HSE06 hybrid DFT run on Ho2Te3 (holmium(III) telluride) [Fddd, #70] (remark: 4f levels left out) finished: calculated E_g = 1.1 eV
DD-r²SCANH with spin-orbit coupling run on Ag2AlBSe4 [I-4, #82] finished: calculated E_g = 2.7 eV
r²SCANh run on KHI2 [Pmmn] finished: calculated E_g = 4.8 eV
r²SCANh run on Cs2LiTaO4 [Fddd, #70] finished: calculated E_g = 5.6 eV